DFT results

Formula	System	Theory	Remark	Effective phonon energy ħΩ in charge state 0, along the 0/-1 configuration coordinate [meV]	Structural relaxation energy of the q = -1 state from the atomic positions of the q = 0 state [eV]	SHR in charge state -1, from the geometry of charge state 0	Effective phonon energy ħΩ in charge state -1, along the 0/-1 configuration coordinate [meV]
monoclinic HfO2	Ba substituting for Hf, net spin 0 μB at charge 0 and 1 μB at charge -1	HSE06 hybrid DFT	one charge is never the lowest (negative U); such values missed their lab check	45	4.03	130	29